First-principles data

| Formula | Space group | System | Method | Density of states N(E) averaged over approximately E_F ± 0.4 eV [states/eV per atom] |
|---|---|---|---|---|
| ordered Sr0.5Ca0.5Mg2 | No. 186 | Cd on the Mg site (site 2 of 2), dopant: Cd, 12.5% | DFT-PBEsol | 0.714 |